- monoclinic Sn$_3$Ge$_4$S$_3$Te$_4$ [Cm], neutral Ge monovacancy (site 1 of 4), vs. pure elements, 42 atoms/cell: rev-vdW-DF2 (remark: doubtful: it includes the strain energy of another functional's geometry) formation energy 0.80 eV
- tetragonal Ca$_4$ZrPd$_5$ (110) surface [P4/mmm], 9.7 Å thick: r2SCAN mean distance to the nearest neighbour 2.835 Å, distance between the film's outermost nuclei 7.805 Å, shortest distance between two atoms 2.642 Å